First-principles data

Formula, Space group, Case, Theory, Remark, Result
"O3 adsorbed on hydroxylated α-Al2O3(1-102), with 4.1 terminal OH and 4.1 bridging OH per nm²", -, "coverage 0.82 per nm², intact", ωB97M-V//r²SCAN+rVV10, not checked against measurements, adsorption energy E_ads (negative = exothermic) -0.66 eV
monoclinic Ga2O3, -, "As atom occupying a Ga lattice site, Ga site type: 6 × O at mean 2.00 Å, spin polarization 1 μB at q = +1 and 0 μB at q = 0, metastable minimum used for q = +1", HSE06, one charge is never the lowest (negative U); the host also self-traps holes; such values missed their lab check, full width at half maximum of the emission band at 0 K for hole capture at charge 0 0.55 eV
the gas-phase ion-pair formation e⁻ + AlCl2(iPr-amd) → AlCl2⁻ + iPr-amd⁺ (rearranged) + e⁻, -, "iPr-amd: N,N'-diisopropylacetamidinato", B2GP-PLYP-D3(BJ)//ωB97X-D3(BJ), not checked against measurements, thermodynamic energy threshold E_thr at 0 K 8.72 eV
monoclinic HfO2, "P2_1/c, monoclinic", "Cu at an interstitial site next to a S atom occupying an O lattice site, charge +2, spin 1/2, on the O site with 3 Hf at a mean 2.08 Å, about C1 symmetry, nucleus: O with 3 Hf at 2.08 to 2.10 Å, 4.67 Å from the atom with the most spin", PBEsol on HSE06 geometries, -, isotropic ¹⁷O hyperfine constant A_iso -5.63 MHz; ¹⁷O dipolar hyperfine coupling T (A∥ = a_iso + 2T) -3.83 MHz; nuclear quadrupole coupling constant of ¹⁷O -0.95 MHz; N↑ − N↓ in the atom's Voronoi cell 0.025 electrons
the gas-phase oxidative addition RhH(CO)3 + HBr → RhH2Br(CO)3, -, -, ωB97X-D3(BJ), -, Hirshfeld partial charge on the Rh atom of the first reactant 0.07 e; length of the reacting Br–H bond in the second reactant 1.42 Å; BO_Mayer(Br–H) of the reacting bond in reactant 2 0.99; Hirshfeld charge at the Br center of the second reactant -0.10 e
bixbyite In2O3, -, "Ag atom occupying an In lattice site, charge -1, spin 1/2, on the In site with 6 O at a mean 2.19 Å, about C2 symmetry, nucleus: O with 3 In at 2.13 to 2.18 Å and 1 Ag at 2.29 Å, 2.29 Å from the atom with the most spin, mean of 2 alike", HSE06, -, PAW-sphere p spin population of the atom 0.087 electrons
HCOOH* → CHOH* + O* step on the (10-15) facet of Ru precovered with 2.2 TMM per nm², -, "1.35 nm² cell, tmm: trimethylenemethane", rev-vdW-DF2, not checked against measurements; the layer rearranges into a lower form than its reference; an adsorbed state may be short-lived; the layer has a lower arrangement that the search missed; the search may have missed a lower arrangement of the layer, "reaction energy relative to isolated adsorbed species, without coadsorbate interactions -0.67 eV"
a single Co adatom on Cu(100) with Cr in a quarter of its top layer, -, -, PBEsol, the same calculation in r2SCAN+rVV10 missed its lab check on metal adatoms; the added element's arrangement is assumed, "adatom adsorption energy, E_ads = E(slab+atom) − E(slab) − E(atom) -4.044 eV"
BN, F-43m, "Be on B's site next to Be on B's site, charge -1, spin 1/2, about C2v symmetry, nucleus: Be with 4 N at 1.63 to 1.69 Å, part of the defect, 1.69 Å from the atom with the most spin, mean of 2 alike", r²SCAN on HSE06 geometries, -, ⁹Be Fermi contact parameter 3.29 MHz; ⁹Be anisotropic hyperfine parameter b (A∥ = a + 2b) -1.20 MHz; quadrupole interaction constant eQV_zz/h for ⁹Be 0.64 MHz; N↑ − N↓ in the atom's Voronoi cell 0.020 electrons
bare Ta(110), -, "O atom (bonded to H and C, and to 2 Ta of the surface) of intact adsorbed hexafluoroacetylacetone (enol), coverage 0.81 per nm²", PBEsol ΔSCF on r²SCAN+rVV10 geometries, not checked against measurements, "core-level O 1s binding-energy shift (relative to O bonded to H and C in gaseous Hhfac, after adding the adsorbate-free surface's work function) -1.25 eV"
"SiO2(101) (α-cristobalite, 4.9 single silanols/nm²)", -, "reaction O-Ta(NMe2)3(OH)* + H2O → O-Ta(NMe2)2(OH)2* + HNMe2 (co-reactant's ligand exchange; following O-H* + Ta(NMe2)5 → O-Ta(NMe2)4* + HNMe2 and then O-Ta(NMe2)4* + H2O → O-Ta(NMe2)3(OH)* + HNMe2; the grafted Ta is bonded to one O of the surface), lateral cell size 1.63 nm²", HSE06-D3(BJ)//r²SCAN+rVV10, -, "computed E_LUMO − E_HOMO of the thin slab before the step (surface states counted) 4.88 eV; highest occupied level of the slab relative to the vacuum level before the reaction -5.96 eV; lowest unoccupied energy level of the starting slab with respect to vacuum -1.09 eV; computed E_gap (thin slab, incl. surface states, TS) 3.97 eV; computed band gap of the thin slab after the reaction step (surface states included, any gas-phase product removed) 4.46 eV; E_HOMO (slab, vs. vacuum, after reaction, any gas product removed) -6.17 eV"
bare wurtzite ZnO(10-10), -, "reaction SiCl4 → SiCl3* + Cl* (dissociative adsorption), 1.34 nm² cell", rev-vdW-DF2//r²SCAN+rVV10, not checked against measurements, E(pre-reaction complex) − E(surface) − E(gas-phase reactant) -0.57 eV; final-state energy referenced to the separated reactants -2.34 eV; ΔE from the isolated reactants to the product at the lowest-energy site found -2.38 eV
amorphous In-Ga-O with In:Ga = 1:2, -, "O atom (neighbours Ga at 1.85 Å (which has 4 O), Ga at 1.92 Å (4 O), In at 2.11 Å (5 O); 2.26 Å from the defect) at an O vacancy (charge +2; the missing O was bonded to 1 In and 2 Ga; nearest metals Ga at 2.0 Å, Ga at 2.3 Å, In at 2.5 Å, Ga at 2.9 Å and Ga at 3.1 Å), broadening of 1 eV, energy axis shifted so the ZnO peak matches experiment", LAK with a full core hole on r²SCAN geometries, not checked against measurements; a learned potential made the glass, oxygen K-edge photoabsorption cross section at peak 1 of 4 0.89 Mb; cross section at the 2nd of 4 maxima in the O K-edge NEXAFS 0.95 Mb; photoabsorption cross-section σ at the 3rd of 4 O K-edge peaks 1.00 Mb; O K-edge absorption cross section at the 4th of 4 peaks 0.31 Mb
"hydroxyl-covered m-ZrO2(-111) with terminal OH at 2.3/nm², bridging OH at 2.3/nm² and H2O at 2.3/nm²", -, "surface O atom (bonded to H and Zr, and to Ga of the adsorbate; level with the adsorbate-free surface's top heavy atom; one of 2 alike) beside the adsorbed product of the step O-H* + GaMe3 → O-GaMe2* + CH4, adsorption density 0.75 nm⁻²", PBEsol ΔSCF on r²SCAN+rVV10 geometries, "its lab check passed, but had no case like this; the product may have lower forms", "O 1s core-level binding energy (CLBE, from the surface's pre-adsorption vacuum level, aligned to one measured peak) 536.26 eV; O 1s BE shift from the substrate signal 1.61 eV"
H-containing O vacancy near the interface of Al2O3 on an In-terminated InAs(001) surface, -, "0.4 Å into the amorphous Al2O3 from interface 1, the upper cation-terminated (001) face of InAs against Al2O3", r2SCAN, one site in one model; one charge is only metastable; the passivant doesn't stay bonded at the defect; includes a wider rearrangement of the stack; its depth differs with its charge; the same calculation in HSE06 missed its lab check, "E(+3/+1) − EV, with EV of InAs -0.30 eV"
reaction Ir(CH2CHCHCH2)(Cp)* → Ir(CH2CHCHCH2)* + (Cp)* on Ir(211) precovered with 7.7 NH per nm², -, lateral cell area: 1.82 nm², harmonic transition-state theory on optB88-vdW//rev-vdW-DF2, "the same calculation in rev-vdW-DF2 missed its lab check on clean surfaces' barriers; any barrier to entering the layer is left out; may be too fast, as any rise to the separated fragments isn't counted", "log10(sr) at 300 °C, with sr the reactive sticking coefficient without blocking by the layer -1.3"
hexagonal GaN, -, "Mn atom occupying a Ga lattice site next to a Ge atom occupying a Ga lattice site, charge +1, spin 2, about C1 symmetry, nucleus: Ge with 4 N at 1.85 to 1.89 Å, part of the defect, 3.24 Å from the atom with the most spin", PBEsol on HSE06 geometries, -, e²qQ/h of ⁷³Ge 8.87 MHz; N↑ − N↓ in the atom's Voronoi cell 0.014 electrons
"NH2/NH-terminated β-Si3N4(0001) (6.0 and 6.0 nm⁻², respectively)", -, "etch step (*N)2(*NH)SiF + HF(g) + NH3(g) → (*N)(*NH)SiF2 + *NH + NH3(g) (HF breaking the Si-N back bond (to *N), with NH3 as the proton's relay), A = 1.50 nm² per surface cell", ωB97M-V//r²SCAN+rVV10 with a CCSD(T) cluster correction, r2SCAN+rVV10 missed its lab check on barriers; a better way to the gas may need less; a higher saddle may lie on the way; the saddle covers only a later part of the step, "effective activation energy Ea,eff (largest uphill climb from any state to a later one, desorption included) 1.22 eV"
"single oxygen vacancy flanked by 2 N that substitute for 2 O, near the interface of amorphous SiO2 on amorphous InGaZnO4", -, "d_int = 0.3 Å (in a-SiO2, from interface #1)", TASK, one site in one model; a metastable level in HSE06; involves a charge at which two N have bonded as N2 or its anion; includes a wider rearrangement of the stack; an unsure charge correction; the same calculation in HSE06 missed its lab check, "E(+6/+5) − EV, with EV of amorphous InGaZnO4 0.69 eV"
cubic Al, "Fm-3m, cubic", "vacancy-mediated migration of Be, replacing aluminum, with an aluminum-site vacancy as its partner", r2SCAN, -, transition-state beryllium magnetic moment 0 Bohr magnetons; defect relaxation volume in the saddle-point configuration -6.6 Å³; nearest beryllium-aluminum distance at the transition state 2.43 Å
solid Hf(C15H39N4Si3)(NHtBu) (C15H39N4Si3 has SMILES C[Si](C)(C)[N-]CCN(CC[N-][Si](C)(C)C)CC[N-][Si](C)(C)C), -, "molecular crystal, space group Cc, 2 formula units per primitive cell, hypothetical packing copied from the Zr analogue, an ordered model of a disordered crystal", rev-vdW-DF2, -, mass per unit volume 1.452 g/cm^3; lattice constant along the unique axis 20.396 Å; lowest optical phonon frequency at Γ 26 cm^-1
H-terminated Si(100)-(2×1) (one H per dimer atom), -, "etch step (*Si)2(*SiH)CH + H2O2(g) → (*Si)(*SiH)CH(OH) + *Si(OH) (H2O2 breaking the C-Si back bond; C in place of the reacting Si atom), 1.18 nm² slab model", HSE06-D3(BJ)//r²SCAN+rVV10, not checked against measurements, relative energy of the product (separated reactants = 0) -2.67 eV
HfZrO4, Pc, "Al on Hf's site next to C on O's site, polar orthorhombic phase, Hf and Zr in alternate (001) planes, charge 0, at a 3-fold site of O, C1 symmetry, local vibrational mode: the highest of 2, shared by the defect's C and Al", PBEsol at r²SCAN's lattice, "its lab check passed, but had no case like this", harmonic vibrational frequency 848 cm^-1
glassy Si4O5N2, -, "reaction Si-N + H2 → Si-H + H-N of one molecule with one Si-N bond, one 1.84 Å Si–N bond selected for low transition-state and low product energies, attacked Si with 3 O and 1 N neighbours, leaving N with 3 Si neighbours at 110° and 142° to the bond", transition-state theory on r²SCAN+rVV10, not checked against measurements; a learned potential made the glass; no tunnelling or back reaction, "common logarithm of the preexponential factor A in s⁻¹ (T = 900 °C, zero-point contribution included) 12.0"